Calculated properties

bare, distorted (100) surface of cubic TaN, surface Ta atom (bonded to H and 5 N; 0.5 Å below the adsorbate-free surface's top heavy atom) beside reacted AsH3 (split into AsH2 (on Ta) and H (on Ta)), at a coverage of 0.65/nm² by PBEsol ΔSCF on r2SCAN+rVV10 geometries (remark: its lab check passed, but had no case like this; the thin slab distorts; the surface is metastable, as it has a lower form; the slab is probably too thin, so it may be 0.4 eV off; other products may be lower) => ΔEB(Ta 4f7/2) relative to the substrate line -0.29 eV